Computed values

- FeTaSe4 (Pmn21): r²SCAN+rVV10 avg. Bader vol. (Fe) 10.3 Å^3, avg. Bader vol. (Ta) 12.9 Å^3, avg. Bader vol. (Se) 25.6 Å^3
- C6H2N3O7Tl (P21/c): r²SCAN+rVV10 shifted to the HSE06 gap direct optical absorption onset E_onset at 1 μm⁻¹ 2.84 eV, calculated blueshift of the absorption onset from the bandgap 0.06 eV, direct optical absorption onset E_onset at 10 μm⁻¹ 2.90 eV, linear absorption coefficient (direct transitions, 589 nm) 0.00 per μm, photovoltaic efficiency limit of a 0.5 μm film from direct optical transitions 6.4 %
- CeEr3S6 (P21/m): DFT-r2SCAN spin splitting between the valence band edges 0.84 eV, E_CBM(opposite spin) − E_CBM 0.13 eV
- Ni5Ga3 (Pbam): DFT-r2SCAN color coordinate L* 81, color coordinate a* 1, b* 11, C* 11
- Na2AgPaS4 (P2/m): DFT-r2SCAN average partial charge on sodium by Bader partitioning 0.86 e, average partial charge on silver by Bader partitioning 0.50 e, average partial charge on protactinium by Bader partitioning 2.34 e, average partial charge on sulfur by Bader partitioning -1.14 e
- Rb3KHg2F9 (P-3m1): DFT-r2SCAN shortest Hg–F distance 2.17 angstrom, shortest K–F distance 2.46 angstrom, shortest Rb–F distance 3.14 angstrom
- Sr4AsSe2Cl (I4/mmm): DFT-HSE06 calculated band gap 1.90 eV
- Ba2In2Ge2As (C2/m): DFT-r2SCAN Drude plasma frequency 2.49 eV, root mean square (RMS) electron velocity on the Fermi surface 5.44 ×10⁵ m/s, ρ·λ 46.7 ×10⁻¹⁶ Ω m², plasma frequency along the direction where it is lowest 0.94 eV, maximum plasma frequency 3.20 eV, resistivity–mean free path product along the best axis 28.2 ×10⁻¹⁶ Ω m²